Calculated properties

Calculations on a neutral vacant nitrogen site (Va_N) in KAg3CdC6N6 (space group P312) (34-atom cell, from the pure elements) with r²SCAN (remark: doubtful: it includes the strain energy of another functional's geometry) yield a formation energy of 5.6 eV.

With HSE, we obtain for a neutral S interstitial in Cu2CdSnS3Se (space group Cm) (32-atom cell, from the pure elements) (remark: doubtful: it includes the strain energy of another functional's geometry) a formation energy of 2.1 eV.

With MACE-MPA-0 (machine-learned potential), we obtain for a neutral Ti-on-Zr antisite (site 3 of 3) in Zr5Ti3N8 (space group P2/m) (32-atom cell, from the pure elements) a formation energy of 0.1 eV.

Calculations on a neutral vacant manganese site (Va_Mn) (next to 10 Mn and 2 Si) in Mn5Si (space group P-62m) (36-atom cell, Mn-rich) with HSE (remark: doubtful: it includes the strain energy of another functional's geometry) yield a formation energy of 0.4 eV.